Calculated properties

| compound | space group | theory | result |
|---|---|---|---|
| K2Cr2HAsO10 | P3_2, #145 | DFT (r2SCAN) | electron DOS mass mde 6.6 mₑ; conduction-band effective DOS at 300 K 4.3e+20 cm⁻³; energy difference between the first and second conduction bands 0.00 eV; hole effective mass mp* 42 mₑ; valence-band density-of-states effective mass 25 mₑ; effective density of states in the valence band at 300 K 3.1e+21 cm⁻³ |
| HfRh2Au | P4/mmm | DFT (r2SCAN) | shear modulus 105 GPa; Young's modulus of elasticity 272 GPa; Poisson's ratio 0.29; density 15.3 g/cm3; bulk modulus 219 GPa; A^U 0.37 |
| Sr2Cu4AuGe3 | P-4m2, #115 | DFT (r2SCAN) | hyperbolic spectral bandwidth Δ(ħω) 0.00 eV; average interband contribution to Im(ε) in the 800–2500 nm range 34 |
| La3Rh4Sb4 | Immm, #71 | DFT (r2SCAN) | partial DOS of La 5d states at EF per eV and La atom 0.49; partial DOS of La 4f states at EF per eV and La atom 0.062; partial DOS of Rh 4d states at EF per eV and Rh atom 0.47; partial DOS of Sb 5s states at EF per eV and Sb atom 0.014; partial DOS of Sb 5p states at EF per eV and Sb atom 0.24 |